Compound, Space group, Case, Theory, Remark, Result, experimental value
Ga3Bi, P4mm, "In substituting for Bi, 1 in 8", GGA-PBEsol, doubtful: it relaxed to a cell whose proportions differ from the given one's by over 8%, electronic density of states near the Fermi level (within about 0.4 eV) 0.450 states/eV per atom, -
tetragonal Zn₃Au₂Nb, #123, "(101) surface plane, film 11.1 angstroms in thickness", HSE, -, work function 4.61 eV, -
orthorhombic Pd₇ZrAs₂, #69, "gold-for-palladium substitution (12-fold site), substituted fraction x = 1/21", LDA, -, electronic density of states near the Fermi level (within about 0.4 eV) 0.468 states/eV per atom, -
tetragonal ZnMgO₂, #115, -, r2SCAN+D3(BJ)-ATM, -, formation energy per atom -2.25 eV/atom, -
orthorhombic Al₄Ga₂AsSb₅, #25, "germanium-for-gallium substitution, substituted fraction x = 1/8", rev-vdW-DF2, doubtful, total spin moment m_s of the cell 0.251 μ_B; maximum site-projected spin moment 0.028 μ_B, -
cubic CdLa₃O₄, #221, -, r²SCAN, -, a-axis lattice constant 5.124 Å, -
Cd2Hg2SeTe3, Pmm2, "Bi substituting for Te (site 1 of 2), 1 in 12", PET-OMat-S+D3(BJ) (machine-learned potential), -, substitution energy E_sub 1.37 eV, -
α-GeSe, Pnma, "Pt substituting for Ge, 6.25% Pt", r2SCAN+rVV10, -, calculated largest spacing between adjacent energy levels near the Fermi level 0.799 eV; calculated gap between the highest occupied and lowest unoccupied levels 0.799 eV, "undoped GeSe (orthorhombic, Pnma): band gap 1.16 eV"
hexagonal Al₅Co₂, #194, "tungsten-for-cobalt substitution (12-fold site), substituted fraction x = 1/8", r2SCAN+rVV10, -, substitution energy E_sub 2.07 eV, -
BaPt4Si4, I4/m, "(100) surface, 12.7 Å film", r²SCAN, -, average nearest-neighbor distance 2.472 Å; vertical distance between the film's topmost and bottommost nuclei 11.23 Å; separation of the closest pair of atoms 2.318 Å, -
tetragonal AgCsO, #139, "neutral copper interstitial, 36 atoms per supercell", DD-PBE0, -, calculated largest spacing between adjacent energy levels near the Fermi level 1.799 eV; calculated gap between the highest occupied and lowest unoccupied levels 1.799 eV; total spin moment m_s of the cell 1 μ_B; maximum site-projected spin moment 0.197 μ_B, -
orthorhombic Rh₅Mo₃, #38, "neutral rhodium-on-molybdenum antisite defect (site 3 of 3), 32-atom host supercell, Rh-rich regime", HSE, doubtful: it includes the strain energy of another functional's geometry, defect formation enthalpy ΔH_f -0.42 eV, -